DFT results

compound, symmetry, system, theory, result
UIrSn, P-62m, -, PBEsol, density of electronic states g(E) within roughly 0.4 eV on either side of the Fermi level 1.860 states/eV per atom; spin polarization near E_F 77.61 %; largest local magnetic moment (spin contribution) 1.855 μB
ZrTi2VSi8, "Amm2, no. 38", -, LDA, density of electronic states g(E) within roughly 0.4 eV on either side of the Fermi level 0.410 states/eV per atom
Hf5Si4, P41212, "As substituting for Si (site 1 of 2), 1 in 16", HISS, density of electronic states g(E) within roughly 0.4 eV on either side of the Fermi level 0.380 states/eV per atom
HfMoGe, "Pnma, no. 62", -, BEEF-vdW, density of electronic states g(E) within roughly 0.4 eV on either side of the Fermi level 0.476 states/eV per atom